Simulation summary

| Crystal | System | Method | Remark | Result |
|---|---|---|---|---|
| pair of neutral Mn and Co atoms in vacuum | zero of energy at infinitely separated atoms, lowest electronic state obtained | scalar-relativistic MP2 | not checked against measurements; less sure, as one determinant describes the pair poorly | potential energy of interaction with the atoms 1.8 Å apart 1.996 eV |
| an isolated pair of neutral Li and K atoms | lowest electronic state found, relative to the separate atoms | scalar-relativistic ωB97M-V | not checked against measurements | potential energy of interaction with the atoms 0.05 Å apart 11633.2 eV; potential energy of interaction with the atoms 0.07 Å apart 7421.5 eV; potential energy of interaction with the atoms 0.1 Å apart 4421.1 eV; potential energy of interaction with the atoms 0.125 Å apart 3125.1 eV; potential energy of interaction with the atoms 0.15 Å apart 2327.1 eV; potential energy of interaction with the atoms 0.2 Å apart 1432.3 eV |
| an isolated pair of neutral Pd and W atoms | lowest electronic state found, relative to the separate atoms | scalar-relativistic r2SCAN | not checked against measurements; lacks spin-orbit coupling, which matters here | potential energy of interaction with the atoms 1.8 Å apart 2.062 eV; potential energy of interaction with the atoms 2 Å apart -1.167 eV; potential energy of interaction with the atoms 2.2 Å apart -2.144 eV |
| pair of neutral Ar and Te atoms in vacuum | zero of energy at infinitely separated atoms, lowest electronic state obtained | scalar-relativistic PBE0 | not checked against measurements | potential energy of interaction with the atoms 0.25 Å apart 9710.5 eV; potential energy of interaction with the atoms 0.3 Å apart 6445.3 eV; potential energy of interaction with the atoms 0.35 Å apart 4351.8 eV; potential energy of interaction with the atoms 0.4 Å apart 3058.7 eV; potential energy of interaction with the atoms 0.45 Å apart 2226.6 eV; potential energy of interaction with the atoms 0.5 Å apart 1672.1 eV |